{"compound": "Ge(001)–GeO₂ interface", "system": "Ge atom (bonded to 3 O at 1.75 to 1.77 Å and 1 Ge at 2.51 Å; 1.4 Å from the defect's centre; 2.9 Å into the amorphous GeO2 from the interface) at an O vacancy (charge 0; 1.5 Å into the amorphous GeO2 from the interface) in a stack", "method": "PBEsol ΔSCF on HSE06 geometries", "remark": "atoms' shifts narrowly missed their lab check; one small model of the interface; includes this model's interface dipole", "core-level Ge 2p binding-energy shift (relative to the mean line inside the Ge without the defect) [eV]": 1.21, "initial-state part of the Ge 2p shift (relative to the mean line inside the Ge without the defect) [eV]": 0.09, "final-state (screening) part of the Ge 2p shift (relative to the mean line inside the Ge without the defect) [eV]": 1.12}